Computed values

According to ωB97M(2) with measured sublimation enthalpies and rev-vdW-DF2's formation energy of the solid, the reaction 3 MoH2Cp2(g) + 4/3 SiH3Cl(g) → Mo3Si(s) + 1/3 SiCl4(g) + 6 CpH(g) + 2 H2(g) (remark: the same calculation in ωB97M-V missed its lab check) has a change in enthalpy on reaction, ΔH, at 298 K of -0.65 eV.
According to LAK ΔSCF on r²SCAN geometries, an O atom (of a hydroxyl; neighbours Ga at 2.12 Å (which has 5 O), In at 2.23 Å (6 O), In at 2.27 Å (5 O); H at 0.964 Å; 0.96 Å from the defect) at interstitial H (charge +1; as a hydroxyl; nearest metals In at 2.6 Å, Ga at 2.6 Å, In at 3.0 Å, Ga at 3.0 Å and Zn at 3.5 Å) in low-density amorphous InGaZnO4 (5.53 g/cm³) (remark: a learned potential made the glass; includes a lasting rearrangement of the glass; without the cell's charged background, about 0.2 eV higher per unit of positive charge) has an O 1s XPS binding energy shift vs. the mean over O atoms in the defect-free film of 1.65 eV.
At the PBEsol (partly with r²SCAN force constants) + T-matrix and Boltzmann transport level, a Li interstitial defect (Li(i)) in alpha-Al2O3 (R-3c, rhombohedral) (+1 charge state, 1 × 10²⁰ defects per cm³, excluding scattering by free carriers, isotropic average) (remark: the same calculation in r2SCAN missed its lab check on dopants that give free carriers; the defect's scattering is probably a little low) shows a phonon thermal conductivity at 300 K including only the defect's force-constant perturbation and not its mass of 33.7 W/(m K).
According to r²SCAN ΔSCF on r²SCAN+rVV10 geometries, a surface Ir atom (bonded to H and 9 Ir, and to Al of the adsorbate; 0.1 Å above the adsorbate-free surface's top heavy atom) beside reacted AlHMe2 (split into CH3Al (on Ir), H (on Ir) and CH3 (on Ir)) on bare Ir(111) (coverage 0.98 per nm²) (remark: its lab check passed, but had no case like this; other products may be lower) has an Ir 4f7/2 core-level binding energy relative to EF (calibrated against one experimental peak) of 60.70 eV, an Ir 4f7/2 core-level shift with respect to the substrate line of -0.11 eV, an initial-state component of the Ir 4f7/2 binding energy shift with respect to the substrate line of -0.33 eV and a final-state component of the Ir 4f7/2 CLS (referenced to the substrate line) of 0.22 eV.
At the ωB97M-V with measured sublimation enthalpies and rev-vdW-DF2's formation energy of the solid level, the deposition reaction MoO2Cl2 + 4 SiHCl3 + 3 H2 → MoSi2 + 2 SiCl3OH + 8 HCl (solid MoSi2, all other species gaseous) (remark: this method missed its lab check) shows a change in enthalpy on reaction, ΔH, at 298 K of 0.01 eV.
According to harmonic transition-state theory on rev-vdW-DF2, the reaction CNH* → CN* + H* on Al/Sc-terminated Al3Sc(111) (remark: this method missed its lab check on barriers; the surface itself rearranges) has a log₁₀(k_−1/s⁻¹), reverse step, per site with θ = 1 for each reacting adsorbate, T = 300 °C of 1.1.
According to r²SCAN on r²SCAN+rVV10 geometries, an F atom (in C2F3O2; bonded to C; one of 3 alike) of the adsorbed product of the step OH* + CF3COOH → O2CCF3* + H2O on a-SiO2 (4.1 OH/nm²) (surface coverage 0.69 nm⁻²) (remark: one small patch, and a learned potential made the glass; the surface is metastable, as it has a lower form; the product may have lower forms) has a F Bader charge (ground state) of -0.65 e, a q_Bader(F) with the core hole (hole charge included) of 0.08 e and a change in adsorbate Bader electron population from the ground state to the core-hole state (overestimates electron transfer) of 0.06.
At the harmonic transition-state theory on RPBE//rev-vdW-DF2 level, the reaction SiI2* → SiI* + I* on Mo(111) (remark: the path may rise further; only an estimate, as no saddle converged; a reactant or product has no intact minimum; further bonds break past the saddle) shows a log₁₀ of the forward rate constant kf (s⁻¹) at 200 °C of 12.1, a log₁₀ of the forward rate constant kf (s⁻¹) at 300 °C of 12.2, a log₁₀ of the forward rate constant kf (s⁻¹) at 400 °C of 12.2 and a log10 of the reaction probability per gas-surface collision at 300 °C of 0.0.
At the HSE06 on r²SCAN geometries level, a Zn atom (bonded to 4 O; to 5 O without the defect; 2.40 Å from the defect) at interstitial H (charge +1; as a hydroxyl; nearest metals Zn at 2.4 Å, Zn at 2.4 Å, Zn at 2.5 Å, Zn at 2.7 Å and Zn at 2.8 Å) in amorphous indium gallium zinc oxide with an atomic ratio of In:Ga:Zn = 1:1:4 (remark: such values missed their lab check; a learned potential made the glass) shows a C_Q (e²qQ/h) of ⁶⁷Zn of -15.4 MHz.
According to PBE0-D3(BJ)//ωB97X-D3(BJ), the gas-phase dissociative electron attachment e⁻ + PtOCl → PtO⁻ + Cl (remark: not checked against measurements; a ground state's spin is unsure) has a minimum energy thermochemically required for the reaction at 0 K of 1.30 eV.
At the LC-ωPBE-D3(BJ)/SMD//B3LYP-D4 level, the aqueous cleavage of the Si-O bond of Si(OH)F2-OSiH3 (a cluster model of SiO2) by water (helped by NH4⁺) (plus 3 explicit H2O, etchant conc. 1 M, proceeding associatively) (remark: this method missed its lab check; in ωB97M-V/SMD it lies below a neighboring minimum, so is no barrier from that side) shows a Gibbs free energy change from the isolated reactants to the second transition state (hydrogen transfer) at 25 °C of 33.7 kJ/mol, a Gibbs free energy change at 25 °C from the isolated reactants to the third transition state (transfer of hydrogen) of 45.2 kJ/mol and a fourth transition-state free energy with respect to infinitely separated reactants (silicon–oxygen bond cleavage, 25 °C) of 50.7 kJ/mol.
According to optB88-vdW//rev-vdW-DF2, the dissociation of adsorbed CH2CH into adsorbed CH2C and H on the Ni/Si-terminated NiSi(111) surface (remark: not checked against measurements) has a ΔE of reaction with adsorbates at infinite separation of 0.43 eV.